Computed values

r2SCAN on PBEsol geometries predicts that oxygen atoms inserted at random interstitial positions in NbSi2 in P6222, No. 180 (c = 5.8/100 per lattice site) has a density of states at the Fermi level of 0.29 states/(eV atom).
PBEsol gives V randomly substituted for Al in Al3V in I4/mmm, No. 139 (D022 structure, 6.2 per 100 lattice sites, or 8% of the Al sites, begun with parallel moments) a density of states at the Fermi level of 0.44 states/(eV atom).